Formula; Symmetry; Case; Functional; Average volume per atom [Å3/atom]
Ga₄As; #215; -; rev-vdW-DF2; 22.1
Ag2CuAl2; Immm; +1% biaxial strain in the (001) plane; GGA-PBE; 16.1